Calculated properties

WGeSi (space group I4mm), (1 0 0) face, t_film = 6.6 Å
functional: LDA
density of states within about 0.2 eV of the Fermi energy: 0.761 states/eV per atom

SrPtSi (space group P2_13), neutral Pt interstitial (Pt_{i}), supercell size: 24 atoms, reference: pure elements
functional: PET-OMAD-S (machine-learned potential)
formation energy E_f: 0.9 eV

Cs2ZrF6 (space group P-3m1), (10-10) face, t_film = 16.1 Å
functional: HSE06@PBE
calculated smallest valence-to-conduction band gap at the same k-point: 8.492 eV

LiB2C4 (space group Cmmm), Al at the B position (Al_{B}), substitution level 1/8
functional: PBE
substitution energy: 1.9 eV